cubic LaScMg2 (Fm-3m) / r2SCAN / calculated band gap: 0.0 eV